Calculations on Cd2SeTe in Cm with GGA-PBEsol yield a volume of 31.2 Å³/atom. With GGA-PBEsol, we obtain for v_{Cu}⁰ in Cu2GaAlO4 (copper gallium aluminum oxide) in C2/m (referenced to the elemental phases, 32 atoms per supercell, biaxial ε_∥ = +2.4% in (10-10)) a defect formation energy of 1.18 eV. Calculations on the (010) surface of Al3InN4 in Cm (6.4 Å film) with r²SCAN yield an ionization energy of 5.71 eV. With LAK, we obtain for Mg_{Sn} in Si2GeSn in R3m (site fraction 1/7) (remark: doubtful) a substitution energy of 1.55 eV.